AlPtIrMn [#216] was studied in WC, where its formation energy from the elements equals -0.57 eV/atom. Within DFT-LDA, AuMgSr$_2$ [#160] is found to have a formation energy from the elements of -0.39 eV/atom. HfTa$_2$C$_3$ [#71] was studied in RPA@r²SCAN, where its formation energy from the elements equals -0.86 eV/atom. Within DFT (PBEsol), HgAsP [#156] is found to have a formation energy from the elements of 0.09 eV/atom.